Simulation summary

Q: What does HSE06, on the structure from r2SCAN+U give for YWO$_4$ (No. 65)?
A: The electronic dielectric constant is 4.47.

Task: estimate the r2SCAN result for Li$_2$Ti$_3$Pt$_2$AuIn$_3$(103) (No. 119) (remark: may be polar).
Answer: γ$_{surf}$ 1.5 J m-2

Q: What does LDA give for Rb$_2$LiSi$_4$As$_5$Te$_2$ (No. 36)?
A: The calculated E$_g$ is 1.2 eV.

Task: estimate the HSE06 result for SrCaSn$_2$O$_6$ (No. 26).
Answer: calculated E$_g$ 3.9 eV

Q: What does r2SCAN, of the electrons alone, at long wavelengths give for orthorhombic lutetium tungstate?
A: The refraction index is 1.659 and the birefringence Δn is 0.021.

Q: What does PBEsol give for Sr$_2$Re$_2$O$_9$ (No. 129)?
A: The E$_f$ is -2.2 eV atom⁻¹.

Q: What does PBEsol give for BaZn$_2$Ga$_2$ (No. 139)?
A: The shear modulus μ is 35 GPa and the Young's modulus is 88 GPa.

Q: What does HSE06 give for Cs3Rb5(SeH)4I4 (R3m)?
A: The calculated minimum direct band gap is 4.17 eV and the calculated electronic band gap E$_g$ with SOC included is 4.00 eV.

Task: estimate the r2SCAN result for ZrTi$_3$N$_3$(102) (No. 12).
Answer: work function 3.0 eV

Task: estimate the r2SCAN result for tungsten(VI) oxide (No. 227) (remark: without LO-TO splitting).
Answer: top zone-centre optical mode 986 cm^-1

Task: estimate the r2SCAN result for scandium sesquisulfide (No. 12).
Answer: bulk modulus B$_0$ 49 GPa

Q: What does r2SCAN+rVV10 give for Sr$_4$Sb$_2$Te(100) (No. 122) (another cut) (remark: may be polar)?
A: The γ$_{surf}$ is 0.9 J m-2.

Q: What does r2SCAN+rVV10 give for Al$_9$Sb$_7$Te$_3$ (No. 8)?
A: The E$_f$ is -0.3 eV atom⁻¹.

Task: estimate the r2SCAN+U result for Pb3Cu8ZnO8 (C2).
Answer: cell volume per atom 15 Å³ per atom

Q: What does r2SCAN give for SnGeSiO$_6$(2$\bar{1}$$\bar{1}$2) (No. 149)?
A: The γ$_{surf}$ is 1.7 J m-2.

Task: estimate the r2SCAN result for the (100) surface of PdSbAs (P213).
Answer: work function 4.8 eV

Q: What does r2SCAN+rVV10 give for NaBeP (No. 129)?
A: The total magnetic moment per atom is 0.0 μ_B/atom.

Q: What does Boltzmann equation in PET-MAD, on a structure that the potential relaxed and DFT didn't give for Lu$_5$Y$_5$Pt$_8$Cu$_2$Sn$_2$Sb$_8$ (No. 82) (temperature: 300)?
A: The four-phonon scattering fraction for heat-carrying phonons at room temperature (BTE, MLIP) is 3.0 %, the cutoff MFP giving half of the total lattice thermal conductivity at room temperature by the BTE with a machine-learned force field is 91.6 nm, the 300 K lattice thermal conductivity (LTC) along a from the Peierls–Boltzmann equation using a machine-learned potential is 2.32 W/(m·K), the lattice thermal conductivity along the b axis at room temperature from the Boltzmann transport equation with a machine-learning potential is 2.32 W/(m·K) and the lattice thermal conductivity along the c axis at room temperature (BTE, MLIP) is 2.65 W/(m·K).

Task: estimate the r2SCAN+rVV10 result for Na$_2$SbAsSe$_4$ (No. 2).
Answer: total magnetic moment per atom 0.0 μ_B/atom

Q: What does r2SCAN give for Ni$_5$PdSb$_2$ (No. 119)?
A: The cell volume per atom is 13 Å³ per atom.

Task: estimate the r2SCAN result for NbAsO4 (Pna21) (window: 120 400) (remark: with a line 83% as strong at 244 cm⁻¹).
Answer: frequency of the most intense Raman mode in the 120–400 cm⁻¹ range 120 cm^-1

Q: What does revTPSS give for Y$_2$Rh$_2$O$_7$ (No. 227)?
A: The cell volume per atom is 12 Å³ per atom.

Q: What does r2SCAN+rVV10 with independent particles and HSE06's gap, where absorption reaches 1 per μm give for Li$_2$Sr$_5$Ca$_{10}$Si$_4$S$_{18}$ (No. 166)?
A: The threshold energy hν for an absorption coefficient of 1 per micron is 1.48 eV.

Task: estimate the r2SCAN result for CdZn$_3$B$_6$O$_{13}$(01$\bar{1}$2) (No. 160).
Answer: γ$_{surf}$ 1.3 J m-2